First-principles data

At the DFT-r2SCAN level, CuInHfSe$_3$ [Cmcm] shows an electron effective mass m* of 0.59 m0.
At the r2SCAN+rVV10 level, PrAuBi$_2$ [P4/nmm] shows a partial DOS of Pr 5d states at E$_F$ per eV and Pr atom of 0.31, a partial DOS of Au 5d states at E$_F$ per eV and Au atom of 0.053, a partial DOS of Bi 6s states at E$_F$ per eV and Bi atom of 0.028 and a partial DOS of Bi 6p states at E$_F$ per eV and Bi atom of 0.40.